At the HISS level, Ca$_{2}$Zn$_{7}$Al (P$\bar{4}$m2, tetragonal) shows a DOS within ~0.4 eV of E$_{F}$ of 0.363 states/eV per atom.

At the r2SCAN level, a neutral silicon-on-ruthenium antisite (Si$_\text{Ru}$) (14-fold site) in Ru$_{5}$Si$_{3}$ (P6$_{3}$/mcm, hexagonal) (periodic cell with 32 atoms) shows a DOS within ~0.4 eV of E$_{F}$ of 0.565 states/eV per atom.

At the PBEsol level, a neutral Y-on-Mg antisite (next to 10 Mg and 2 Y) in Mg14YSn (P-6m2) (32-atom cell) shows a DOS within ~0.4 eV of E$_{F}$ of 0.567 states/eV per atom.

According to HSE06, ordered Al$_{0.125}$Ga$_{0.875}$B$_{2}$ (P6/mmm, hexagonal) has a DOS within ~0.4 eV of E$_{F}$ of 0.136 states/eV per atom.

According to SCAN, TiMoMn$_{4}$ (F$\bar{4}$3m, cubic) has a DOS within ~0.4 eV of E$_{F}$ of 1.329 states/eV per atom.

At the r2SCAN level, a neutral missing indium atom (v$_\text{In}$) in Hf$_{4}$InTe$_{8}$ (R$\bar{3}$m, rhombohedral) (periodic cell with 52 atoms) shows a DOS within ~0.4 eV of E$_{F}$ of 0.310 states/eV per atom.

According to r2SCAN, a neutral missing sulfur atom (v$_\text{S}$) in ThAsS (P4/nmm, tetragonal) (periodic cell with 24 atoms) has a DOS within ~0.4 eV of E$_{F}$ of 0.408 states/eV per atom.

At the HSE06 level, MoIr$_{2}$Co (Cmcm, orthorhombic) shows a DOS within ~0.4 eV of E$_{F}$ of 0.619 states/eV per atom.

At the r2SCAN level, As substituting for Si (site 4 of 4) in Co5Ni3Si4 (Pm) (1 in 8) shows a DOS within ~0.4 eV of E$_{F}$ of 0.754 states/eV per atom.

According to PBEsol, V$_{6}$W (P$\bar{1}$, triclinic) has a DOS within ~0.4 eV of E$_{F}$ of 1.435 states/eV per atom.

At the r2SCAN+rVV10 level, Hf substituting for Ta (site 1 of 2) in TiTaC (R3m) (1 in 8) shows a DOS within ~0.4 eV of E$_{F}$ of 0.576 states/eV per atom.

According to LDA, a tantalum substitutional on titanium (Ta$_\text{Ti}$) in TiMo$_{4}$ (R$\bar{3}$m, rhombohedral) (substitution level 1/7) has a DOS within ~0.4 eV of E$_{F}$ of 0.576 states/eV per atom.

According to r2SCAN, Mn$_{2}$TiSe$_{4}$ (P$\bar{1}$, triclinic) has a DOS within ~0.4 eV of E$_{F}$ of 0.359 states/eV per atom, a spin polarisation in the vicinity of the Fermi level of 70.68 % and a max. atomic spin moment m$_{s}$ of 4.283 Bohr magnetons.

According to r2SCAN, a neutral niobium-on-arsenic antisite (Nb$_\text{As}$) in TiNb$_{2}$As (P1, triclinic) (periodic cell with 32 atoms) has a DOS within ~0.4 eV of E$_{F}$ of 0.793 states/eV per atom.

At the SOGGA level, RuCo5Cu2 (P-6m2) shows a DOS within ~0.4 eV of E$_{F}$ of 1.011 states/eV per atom, a spin polarisation in the vicinity of the Fermi level of -36.36 % and a max. atomic spin moment m$_{s}$ of 1.594 Bohr magnetons.

According to r2SCAN+D3(BJ)-ATM, rock-salt yttrium monoselenide has a DOS within ~0.4 eV of E$_{F}$ of 0.443 states/eV per atom.

According to HSE06, a zinc substitutional on aluminum (Zn$_\text{Al}$) in ordered CaGa$_{0.5}$Al$_{0.5}$ (Cmcm, orthorhombic) (substitution level 1/8) has a DOS within ~0.4 eV of E$_{F}$ of 0.449 states/eV per atom.

At the v2-sregTM level, a vanadium substitutional on aluminum in full-Heusler Co$_{2}$FeAl (dopant: V, 25%) shows a DOS within ~0.4 eV of E$_{F}$ of 0.567 states/eV per atom, a spin polarisation in the vicinity of the Fermi level of -1.46 %, a net spin magnetisation per cell of 21.3 Bohr magnetons and a max. atomic spin moment m$_{s}$ of 2.842 Bohr magnetons.

At the r2SCAN level, a neutral H interstitial in Hf2Ge (P-62m) (27-atom cell) shows a DOS within ~0.4 eV of E$_{F}$ of 0.379 states/eV per atom.

At the WC level, ordered BaY$_{2}$Se$_{1.5}$S$_{1.5}$ (C2/m, monoclinic) shows a DOS within ~0.4 eV of E$_{F}$ of 0.397 states/eV per atom.

According to TM, a neutral missing yttrium atom (v$_\text{Y}$) (site 1 of 2) in Y$_{3}$AgGa$_{12}$ (P4/mmm, tetragonal) (periodic cell with 32 atoms) has a DOS within ~0.4 eV of E$_{F}$ of 0.383 states/eV per atom.

According to MS0, a neutral missing silicon atom (v$_\text{Si}$) (site 6 of 7) in TaSi$_{7}$C$_{8}$ (Cm, monoclinic) (periodic cell with 32 atoms) has a DOS within ~0.4 eV of E$_{F}$ of 0.155 states/eV per atom.

At the PBEsol level, a mercury substitutional on silver (Hg$_\text{Ag}$) (site 1 of 2) in Ag$_{3}$F$_{8}$ (P2$_{1}$/c, monoclinic) (dopant: Hg, 16.7%) shows a DOS within ~0.4 eV of E$_{F}$ of 0.295 states/eV per atom.

At the HSE06 level, TaNi (P6$_{3}$/mmc, hexagonal) shows a DOS within ~0.4 eV of E$_{F}$ of 0.736 states/eV per atom.

At the HSE06 level, ZrCu$_{4}$Al (F$\bar{4}$3m, cubic) shows a DOS within ~0.4 eV of E$_{F}$ of 0.448 states/eV per atom, an isotropic shear modulus μ (Hill approximation) of 37.39 GPa, a Hill-averaged Young's modulus of 102.5 GPa, an elastic constant C$_{11}$ of 151.8 GPa, an elastic constant C$_{12}$ of 122.0 GPa and an elastic constant C$_{44}$ of 67.96 GPa.

At the optPBE-vdW level, a neutral gold-on-ruthenium antisite (Au$_\text{Ru}$) in RuAuZn$_{2}$ (P4/mmm, tetragonal) (periodic cell with 32 atoms) shows a DOS within ~0.4 eV of E$_{F}$ of 0.358 states/eV per atom.

According to LDA, a neutral gallium-on-aluminum antisite (Ga$_\text{Al}$) (next to 3 P and 1 Sb) in ordered Ga$_{0.6}$Al$_{0.4}$P$_{0.4}$Sb$_{0.6}$ (R3m, rhombohedral) (periodic cell with 30 atoms) has a DOS within ~0.4 eV of E$_{F}$ of 0.046 states/eV per atom.

According to PBEsol, V$_{9}$S$_{8}$ (P1, triclinic) (remark: doubtful: the average over energy may be far from the value at the Fermi level itself, and can even change the other way) has a DOS within ~0.4 eV of E$_{F}$ of 0.601 states/eV per atom.

According to r2SCAN, Fe substituting for Mn in MnIn2S2Se2 (Cm) (1 in 4) has a DOS within ~0.4 eV of E$_{F}$ of 0.172 states/eV per atom, a spin polarisation in the vicinity of the Fermi level of 36.25 %, a net spin magnetisation per cell of 0.755 Bohr magnetons and a max. atomic spin moment m$_{s}$ of 4.219 Bohr magnetons.

According to HSE06, a neutral N vacancy in CaLa2SbN (P4/mmm) (40-atom cell) has a DOS within ~0.4 eV of E$_{F}$ of 0.544 states/eV per atom.

At the HSE06 level, a neutral missing palladium atom (v$_\text{Pd}$) (site 2 of 5) in ZrPd$_{14}$Au (P4/mmm, tetragonal) (periodic cell with 32 atoms) shows a DOS within ~0.4 eV of E$_{F}$ of 0.796 states/eV per atom.

At the r2SCAN level, an antimony substitutional on zirconium (Sb$_\text{Zr}$) in dizirconium silicide (I4/mcm, tetragonal) (substitution level 1/16) shows a DOS within ~0.4 eV of E$_{F}$ of 0.480 states/eV per atom.